Computed values

Within r2SCAN with spin–orbit coupling, tetragonal ScTiFe2 (space group P4/mmm, No. 123) is found to have a MAE density of 0.19 MJ/m³, a MCA energy of 0.037 meV per magnetic atom, an anisotropy field of 1.0 T, a hardness parameter κ of 1.05, an upper bound on (BH)_max of 44 kJ/m³ and a spin magnetization μ₀M of 0.47 T.
Within r²SCAN, BeInF3 (space group Pnma) is found to have a calculated lowest direct bandgap of 2.64 eV.
Mg3Pt2Au (space group P4/mmm) was studied in r²SCAN, where its mean Mg Bader volume equals 5.3 Å³, its mean Pt Bader volume equals 26.8 Å³ and its mean Au Bader volume equals 27.2 Å³.
monoclinic Sr5Cr2N6 (space group C2/c, No. 15) was studied in r²SCAN, where its mean Bader charge on strontium atoms equals 1.43 e, its mean Bader charge on chromium atoms equals 1.49 e and its mean Bader charge on nitrogen atoms equals -1.69 e.
Within r2SCAN+rVV10, K2NaAlBi2 (space group Ibam) is found to have a Vzz(Bi) of -37.6 ×10²¹ V/m², a η of the EFG at Bi of 0.03, an absolute value of the nuclear quadrupole coupling constant of bismuth of 384 MHz and a highest Bi NQR frequency of 64.0 MHz.
Within r²SCAN, tetragonal KCdIn6 (space group P4/mmm, No. 123) is found to have a spectral reflectance R(λ) at 450 nm of 65 %, a spectral reflectance R(λ) at 550 nm of 65 %, a spectral reflectance R(λ) at 633 nm of 67 % and a spectral reflectance R(λ) at 650 nm of 68 %.
tetragonal LaPd2SbAs (space group P4/nmm, No. 129) was studied in r²SCAN, where its Drude plasma energy ħΩ_p equals 3.77 eV, its r.m.s. Fermi speed equals 6.37 ×10⁵ m/s, its ρ·λ equals 22.5 ×10⁻¹⁶ Ω m², its ħω_p,min equals 2.40 eV, its maximum plasma frequency equals 4.29 eV and its best-axis ρλ equals 17.3 ×10⁻¹⁶ Ω m².
HfZr3Bi2P2 (space group P3m1) was studied in r²SCAN, where its shear modulus μ equals 67.7 GPa, its modulus of elasticity equals 170 GPa, its ν equals 0.25, its density equals 8.87 g/cm^3, its bulk modulus B equals 114 GPa and its universal anisotropic index equals 0.60.
Within r²SCAN, triclinic SrRuO4Cl (space group P-1, No. 2) is found to have an energy above the convex hull of 84 meV/atom, an atomization energy per atom of 4.57 eV per atom and a density of 3.60 g/cm^3.
monoclinic NaCrO(PO4) (space group C2/c, No. 15) was studied in r2SCAN+U, where its magnetic polarization J equals 0.27 T and its degree of spin polarisation at the Fermi energy equals 100 %.
Rb2RuBr4F2 (space group C2/m) was studied in r2SCAN+rVV10, where its energy above the convex hull equals 20 meV/atom, its atomization energy per atom equals 3.42 eV per atom and its density equals 4.20 g/cm^3.
Within r²SCAN, hexagonal SrCuGe (space group P-6m2, No. 187) is found to have a shortest Cu–Ge bond length of 2.41 Å and a shortest Sr–Ge bond length of 3.34 Å.
Within r²SCAN, iridium-193 Mössbauer spectra of monoclinic Ca8Ir2Cu (space group Cm, No. 8) is found to have an Ir isomer shift relative to Ir metal of 2.27 mm/s.
Within r²SCAN, monoclinic SrPd3P (space group Cm, No. 8) is found to have a ρλ along the worst axis of 41.5 ×10⁻¹⁶ Ω m².
tetragonal K2Au (space group I4/mcm, No. 140) was studied in r²SCAN, where its spectral reflectance R(λ) at 450 nm equals 17 %, its spectral reflectance R(λ) at 550 nm equals 27 %, its spectral reflectance R(λ) at 633 nm equals 38 % and its spectral reflectance R(λ) at 650 nm equals 38 %.
monoclinic Tl2PaPuSe4 (space group P2/m, No. 10) was studied in r2SCAN+rVV10, where its modulus of the Pa atomic spin moment with SO coupling equals 1.06 μ_B and its modulus of the Pu atomic spin moment with SO coupling equals 4.85 μ_B.